First-principles data

Cu(hfac)(vtms) adsorbed on Al-terminated θ-CuAl2(001) precovered with 5.5 CH3 per nm², 1.83 nm² cell, hfac: hexafluoroacetylacetonate, vtms: vinyltrimethylsilane, SiC5H12 | RPBE//rev-vdW-DF2 (remark: the same calculation in rev-vdW-DF2 missed its lab check on clean surfaces; the surface itself rearranges; the layer rearranges into a higher form than its reference, and a lower one may exist; it may split as it lands) | chemisorption or physisorption energy (negative if bound) 1.43 eV | change in adsorption energy relative to the clean surface (positive = weaker binding) 2.67 eV
N segregated at the Σ5 (310)[001] symmetric tilt grain boundary in fcc Ir, one solute per 0.94 nm² of boundary area | RPBE (remark: only its sign in r2SCAN was checked against measurements) | Rice-Wang ΔW_sep per solute, most favorable free-surface site on either side of the fracture (< 0 embrittling) -1.87 eV
P(OMe)3 adsorbed on hydroxylated α-Al2O3(0001), with 15.3 bridging OH per nm², associative (non-dissociative) adsorption at 0.73 nm⁻² | ωB97M-V//r²SCAN+rVV10 (remark: not checked against measurements) | E_slab+ads − E_slab − E_ads,free -0.84 eV
oxygen vacancy near the a-HfO2/a-InGaZn4O7 interface, distance to interface 2 = 2.0 Å, in a-InGaZn4O7, nearest neighbors 1 × Ga, 1 × In, 2 × Zn | HSE (remark: one site in one model; one charge is only metastable; the defect moves or rebonds away from this site; includes a wider rearrangement of the stack; not converged with the cell's size; a lower structure may be missing; this method missed its lab check) | (+2/+1) charge transition level above the VBM of amorphous InGaZn4O7 3.69 eV | trap level (+2/+1) below E_C of a-InGaZn4O7 -1.22 eV | (+2/+1) charge transition level above the VBM of amorphous HfO2 3.71 eV | trap level (+2/+1) below E_C of a-HfO2 1.84 eV
Si3N4(0001) (β phase) covered by NH2 at 6.0 per nm² and NH at 6.0 per nm², etch step (*N)2(*NH)SiF + SF4(g) → (*N)2SiF2 + *NH(SF3) (SF4 breaking the Si-N back bond (to *NH)), periodic surface cell, 1.50 nm² in area | RPBE//r²SCAN+rVV10 (remark: not checked against measurements) | reaction energy from the separated reactants to the product 5.06 eV
alpha-quartz SiO2, aluminum-arsenic pair (Al_{Si}–As_{Si}), charge +1, spin 1/2, about C1 symmetry, nucleus: O with 1 Si at 1.60 Å and 1 Al at 1.68 Å, 2.77 Å from the atom with the most spin | HSE (remark: HSE06, which gave the structure, may spread the hole too far) | ¹⁷O A_iso -4.86 MHz | electron–nuclear dipolar coupling constant T for ¹⁷O (A∥ = A_iso + 2T) -13.1 MHz | electric quadrupole interaction constant eQV_zz/h of O-17 -3.26 MHz | nuclear quadrupole coupling asymmetry η 0.75 | N↑ − N↓ in the atom's Voronoi cell 0.076 electrons | atomic s spin population ρ_s (PAW sphere) 0.001 electrons
MoO2Cl2(ads) on freestanding ML-WS2, associative (non-dissociative) adsorption at 0.72 nm⁻² | r²SCAN+rVV10 | substrate deformation energy E_def,sub 0.00 eV | molecular deformation energy on adsorption 0.00 eV | interaction term of the adsorption energy, with adsorbate and surface in their deformed geometries -0.41 eV | E_ads,nl (nonlocal dispersion part of the adsorption energy) -0.30 eV | change in zero-point vibrational energy on adsorption 0.01 eV | largest harmonic wavenumber of the adsorbed species 1031 cm^-1
S diffusion into the Si-terminated (112) surface of tetragonal MoSi2, sulfur coverage 1.2 nm⁻², from the most favorable site on the surface to the most favorable one at most 2.15 Å beneath it | rev-vdW-DF2 + harmonic transition-state theory (remark: not checked against measurements; rough, as the saddle is mainly a motion of other atoms; the saddle leads to a state with a displaced host atom) | rate constant at 200 °C expressed as log₁₀(k/s⁻¹) -42.1 | rate constant at 300 °C expressed as log₁₀(k/s⁻¹) -32.6 | rate constant at 400 °C expressed as log₁₀(k/s⁻¹) -25.9
bare GaAs(110), band of the Hf-Cl stretch of Cl bonded to Hf (the lower in wavenumber of 2 such; 2 modes per cell) at the reacting site after the step HfCl4 → HfCl3* + Cl*, computational cell 1.4 nm² in area | r²SCAN+rVV10 (remark: not checked against measurements; the product may have lower forms) | integrated IR absorption intensity per cell, polarised along the surface normal 0.5 km/mol
monoclinic ZrO2 [P21/c], Si on Zr's site | r²SCAN with HSE06 band edges (remark: a further charge may be stable) | upper limit of the stable charge-state range 0.00 e | minimum stable charge state -2 e
gas-phase reaction Li(acac) → Li + acac, acac: acetylacetonato | r²SCAN-D4//PBE0-D3(BJ) (remark: not checked against measurements) | bond dissociation enthalpy at 298 K 470.2 kJ/mol
formation of the CF3CH(CF2)OH⁺/F⁻ ion pair in electron collisions with free (CF3)2CHOH molecules, parent molecule: hexafluoroisopropanol | CCSD(T)//ωB97X-D3(BJ) (remark: not checked against measurements) | 0 K thermochemical threshold energy 10.37 eV
H loss from SiHN(C(CH3)(NCH3))(CH3)* to give SiN(C(CH3)(NCH3))(CH3)* + H* on the Ru(10-11) facet | harmonic transition-state theory on optB88-vdW//rev-vdW-DF2 (remark: the same calculation in rev-vdW-DF2 missed its lab check on barriers; no saddle, as the path falls straight to the products) | log10(k_f/s⁻¹) at 200 °C 8.5 | log10(k_f/s⁻¹) at 300 °C 9.3 | log10(k_f/s⁻¹) at 400 °C 9.9 | lg(k_rev/s⁻¹) at 300 °C, site-normalised, unit coverages 5.3
the gas-phase dissociation InMe(OH) → InMe + OH | CCSD(T)//ωB97X-D3(BJ) (remark: not checked against measurements) | 0 K bond dissociation energy 2.43 eV
gas-phase reaction HfI4 + SiH(OSiH3)3 → HfHI3 + SiI(OSiH3)3, second reactant: a molecular model of a hydride; surface modeled: silica | transition-state theory with Eckart tunneling on PW6B95-D3(BJ)//ωB97X-D3(BJ) (remark: not checked against measurements; another of the model's groups binds in the highest saddle, which may lie too low) | log10 k_HPL at 100 °C (k in cm³/molecule/s) -24.0 | log10 k_HPL at 200 °C (k in cm³/molecule/s) -21.4 | log10 k_HPL at 300 °C (k in cm³/molecule/s) -20.4 | log10 k_HPL at 400 °C (k in cm³/molecule/s) -19.7
Mo(N(CH3)2)3/Mo3Si(110) (Si-terminated) | r²SCAN+rVV10//rev-vdW-DF2 (remark: the same calculation in rev-vdW-DF2 missed its lab check) | formation energy referenced to solid Mo and gas-phase CH4, NH3 and H2 4.48 eV